Calculated properties

DFT-PBEsol gives a single W adatom on Cu(100) with Si in a quarter of its top layer (remark: not checked against measurements; the adatom is metastable, as it's lower once it enters or rearranges the surface; functionals disagree on its spin; the added element's arrangement is assumed) an adatom migration barrier for hopping in the most favourable direction of 1.372 eV and an activation barrier for atomic exchange between the adatom and the surface layer of 0.030 eV.

r²SCAN+rVV10 gives Mo/Mo(110), single adatom (remark: this method missed its lab check on barriers) an adatom migration barrier for hopping in the most favourable direction of 0.585 eV.

r²SCAN+rVV10 predicts that an isolated W adatom on a pseudomorphic Rh monolayer on Ru(0001) (remark: not checked against measurements; the added element's arrangement is assumed) has an adatom migration barrier for hopping in the most favourable direction of 0.580 eV.

DFT-PBEsol predicts that a single Rh adatom on the Rh_0.75Al_0.25 surface alloy on Rh(111) (alloyed in the top layer only) (remark: not checked against measurements; the added element's arrangement is assumed) has an adatom migration barrier for hopping in the most favourable direction of 0.329 eV.

RPBE gives a single Mo adatom on W(110) with Cu in a quarter of its top layer (remark: not checked against measurements; the added element's arrangement is assumed) an adatom migration barrier for hopping in the most favourable direction of 1.106 eV and an activation barrier for atomic exchange between the adatom and the surface layer of 0.980 eV.

RPBE predicts that a single Mo adatom on Co(0001) with Zn in a quarter of its top layer (remark: not checked against measurements; the added element's arrangement is assumed) has an adatom migration barrier for hopping in the most favourable direction of 1.121 eV and an activation barrier for atomic exchange between the adatom and the surface layer of 1.382 eV.

DFT-PBEsol gives a single Mo adatom on Ta(110) with Pt in a quarter of its top layer (remark: not checked against measurements; the added element's arrangement is assumed) an adatom migration barrier for hopping in the most favourable direction of 1.430 eV and an activation barrier for atomic exchange between the adatom and the surface layer of 1.276 eV.